According to DFT (PBE), Be2Li2GeS (P4mm, no. 99) has a crystallographic density Dx of 2.714 g/cm3, a mean nearest-neighbor separation of 2.391 Å, a lattice parameter a of 3.705 Å, a c-axis length of 6.087 Å and an average distance from the Ge site to its 4 nearest neighbors of 2.255 Å.

According to PET-MAD-S 1.6 (machine-learned potential), Si2GeSn (P3m1, no. 156) (remark: without LO-TO splitting) has a highest Γ-point phonon frequency of 456 cm^-1.

According to MEAM (force field), CsCl-type PdAl (+1.6% axial strain along [110] at fixed cross-section) has a lowest zone-center optical phonon frequency (negative if imaginary) of 241.3 cm^-1.

According to DFT (PBE), KLuAg8Sb4 (C2/m) (at 1.5 GPa) has a maximum distance from K to its first-shell neighbors of 3.931 Å and a (V − V0)/V0 of -2.734 %.

According to r2SCAN meta-GGA, Ga2Al3PSb4 (R3m) has an average volume per atom of 27.3 Å³/atom.

At the PBE+D3(BJ) level, SnS2 (Fd-3m) shows an effective mass of electrons of 0.39 m0.

At the HSE06@PBE level, AlInO3 (R32, no. 155) (biaxial ε∥ = -0.8%, (11-20) plane) shows a theoretical band gap Eg of 4.21 eV.

At the r2SCAN meta-GGA level, Al2AgCo (P4/mmm, no. 123) shows an average volume per atom of 13.8 Å³/atom.

According to PBE+rVV10L, Mg3ZnO4 (R-3m) has a theoretical band gap Eg of 3.29 eV.

According to r2SCAN meta-GGA, Y3LiAg2Mg3 (Amm2) has a D(E) averaged from about 0.2 eV below to about 0.2 eV above EF of 0.863 states/eV per atom.

At the r2SCAN meta-GGA level, InSc3YN5 (Imm2, no. 44) shows a lattice parameter a of 3.272 Å, a b of 4.654 Å, a c-axis length of 16.27 Å, a crystallographic density Dx of 5.480 g/cm3, a mean nearest-neighbor separation of 2.269 Å and a minimum distance from N to its nearest neighbors of 2.213 Å.

According to DFT (PBEsol), 2H-aluminum nitride has a lowest zone-center optical phonon frequency (negative if imaginary) of 235.7 cm^-1.

At the r2SCAN meta-GGA level, InRh3Fe2 (P-3m1, no. 164) shows a D(E) averaged from about 0.2 eV below to about 0.2 eV above EF of 0.741 states/eV per atom, a spin polarisation of the electronic states near the Fermi level of -68.11 % and a highest spin magnetic moment among all atomic sites of 3.334 Bohr magnetons.

At the MACE-MPA-0 (machine-learned potential) level, Sc2TaVAl2As2 (Pm) shows an average volume per atom of 17.3 Å³/atom.

According to r2SCAN meta-GGA, InCuAg2Au (R3m, no. 160) (P = 2 GPa) (remark: doubtful) has a D(E) averaged from about 0.2 eV below to about 0.2 eV above EF of 0.251 states/eV per atom.

At the r2SCAN meta-GGA level, GeSi3 (P-4m2) (+3.6% biaxial strain in the (100) plane, other dimensions held) shows a lowest zone-center optical phonon frequency (negative if imaginary) of 143.2 cm^-1.